Task: estimate the PBEsol result for the polar Pca2₁ phase of HfO2 with 3.12 cat.% Sr and compensating vacancies on 1.56% of O sites ((111) film at 0% biaxial strain, one quasi-random Hf31SrO63 cell, lowest unconstrained path found for polarization reversal in 32 formula units) (remark: not checked against measurements).
Answer: polarization reversal barrier 46.7 meV per formula unit